Computed values

r²SCAN with HSE06 band edges run on takedaite (tricalcium borate), substitutional lithium on the calcium site (Li_Ca) (remark: further charges may be stable) finished: zero phonon line (electron capture at charge 0) = 5.19 eV, relaxation energy (electron capture at charge 0) = 1.31 eV, mean phonon energy (electron capture at charge 0) = 83 meV, lower bound on the Huang Rhys factor (electron capture at charge 0) = 15.9, classical barrier to nonradiative capture (electron capture at charge 0) = 2.86 eV, emission peak if radiative (electron capture at charge 0) = 3.88 eV